First-principles data

At the r2SCAN+rVV10 level, rhombohedral Bi2 Ga3 (R-3c) shows a width of the hyperbolic region of 0.00 eV and an average interband ε₂ between 800 and 2500 nm of 54.
At the r2SCAN level, Cr6GaGe (Pm-3) shows a K_0 of 84 GPa.
At the r2SCAN+U level, triclinic F1 Mn1 O4 P1 (P-1) shows a K_0 of 81 GPa.
According to r2SCAN, orthorhombic Cu1 Ga3 Zr2 (Fmmm) has a CIELAB lightness L* of 75, a CIELAB red-green coordinate a* of 1, a colour coordinate b* of 3 and a chroma C* of 4.
According to r2SCAN with spin–orbit coupling, cubic Cr1 H8 Na6 (Fm-3m) has an orbital moment μ_L of Cr for spins parallel to the a axis of -0.015 μ_B.
According to r2SCAN+U+rVV10, monoclinic Cl4 Mn1 Na1 Rb1 (P2_1/m) has an E_form of -1.9 eV atom⁻¹.
According to r2SCAN, La8Au2Ga (C2/m) has a nearest-neighbour La–Au distance of 2.98 angstrom and a nearest-neighbour La–Ga distance of 3.18 angstrom.
According to r2SCAN, orthorhombic Hg2Zn2O2(SO4)2·H2O (Pbcm) has a V_zz(Zn) of -1.15 ×10²¹ V/m², an asymmetry parameter of the electric field gradient at Zn of 0.63, a magnitude of the Zn quadrupole coupling constant of 3.39 MHz, a highest pure quadrupole resonance frequency of zinc of 0.954 MHz, a V_zz(H) of 2.94 ×10²¹ V/m² and an asymmetry parameter of the electric field gradient at H of 0.10.